With LAK on r²SCAN geometries, we obtain for 4H-SiC (P63mc) with a substitutional Ge concentration of 1.0×10²¹/cm³ (2.08% of C lattice sites) (neutral impurity under periodic boundary conditions, cubic-like (k) site surrounded by 4 Si, site-symmetry group 3m, cell held at the undoped r2SCAN lattice, without spin-orbit coupling) (remark: not checked against measurements; another form is close in energy, and other methods may prefer it) a shift on doping of the fourth-lowest level into which the conduction band edge splits of 0.226 eV and a spectral weight of the fourth-lowest level into which the conduction band edge splits of 11 %.
Calculations on 4H-SiC (P63mc) with a substitutional In concentration of 3.0×10²¹/cm³ (6.25% of C lattice sites) (ordered neutral h-site dopants, 4 Si neighbors, undoped-host lattice (r2SCAN), site sym. 3m, w/o SOC) with TASK on r²SCAN geometries (remark: not checked against measurements; another form is close in energy, and other methods may prefer it; the conduction band edge is ill-defined) yield a shift on doping of the fourth-lowest level into which the conduction band edge splits (majority spin) of 0.480 eV, a spectral weight of the fourth-lowest level into which the conduction band edge splits (majority spin) of 10 %, a shift on doping of the fifth-lowest level into which the conduction band edge splits (majority spin) of 0.970 eV and a spectral weight of the fifth-lowest level into which the conduction band edge splits (majority spin) of 8.0 %.
Calculations on 4H-SiC (P63mc) with a substitutional Ga concentration of 3.0×10²¹/cm³ (6.25% of C lattice sites) (ordered neutral h-site dopants, 4 Si neighbors, undoped-host lattice (r2SCAN), site sym. 3m, w/o SOC) with TASK on r²SCAN geometries (remark: not checked against measurements; another form is close in energy, and other methods may prefer it; the conduction band edge is ill-defined) yield a shift on doping of the fourth-lowest level into which the conduction band edge splits (minority spin) of 0.295 eV and a spectral weight of the fourth-lowest level into which the conduction band edge splits (minority spin) of 55 %.